First-principles data

We ran r²SCAN on MgAg₈Au₂ (C2/m, no. 12) and found that its intensity reflection coefficient at 450 nm is 74 %, its intensity reflection coefficient at 550 nm is 92 %, its intensity reflection coefficient at 633 nm is 93 % and its intensity reflection coefficient at 650 nm is 94 %.
We ran r²SCAN on Zr₂PdBe₂ (P4/mbm, no. 127) and found that its intensity reflection coefficient at 450 nm is 48 %, its intensity reflection coefficient at 550 nm is 56 %, its intensity reflection coefficient at 633 nm is 59 % and its intensity reflection coefficient at 650 nm is 59 %.
We ran r²SCAN on CaYCu₂ (Fm3̄m, no. 225) and found that its intensity reflection coefficient at 450 nm is 33 %, its intensity reflection coefficient at 550 nm is 44 %, its intensity reflection coefficient at 633 nm is 41 % and its intensity reflection coefficient at 650 nm is 44 %.
When Sr₂Au₃Al₆ (P6̄2m, no. 189) is calculated with r²SCAN, the intensity reflection coefficient at 450 nm is 55 %, the intensity reflection coefficient at 550 nm is 50 %, the intensity reflection coefficient at 633 nm is 64 % and the intensity reflection coefficient at 650 nm is 66 %.
When BaBiAs₂ (C2/m, no. 12) is calculated with r2SCAN+rVV10, the intensity reflection coefficient at 450 nm is 43 %, the intensity reflection coefficient at 550 nm is 46 %, the intensity reflection coefficient at 633 nm is 45 % and the intensity reflection coefficient at 650 nm is 44 %.
When Ag4Au2Sn (C2/m) is calculated with r²SCAN, the intensity reflection coefficient at 450 nm is 64 %, the intensity reflection coefficient at 550 nm is 71 %, the intensity reflection coefficient at 633 nm is 72 % and the intensity reflection coefficient at 650 nm is 72 %.
When YRh₃Zn₂ (P6/mmm, no. 191) is calculated with r²SCAN, the intensity reflection coefficient at 450 nm is 55 %, the intensity reflection coefficient at 550 nm is 62 %, the intensity reflection coefficient at 633 nm is 67 % and the intensity reflection coefficient at 650 nm is 68 %.
We ran r²SCAN on Nb₆Pd₅Au (Immm, no. 71) and found that its intensity reflection coefficient at 450 nm is 48 %, its intensity reflection coefficient at 550 nm is 63 %, its intensity reflection coefficient at 633 nm is 70 % and its intensity reflection coefficient at 650 nm is 70 %.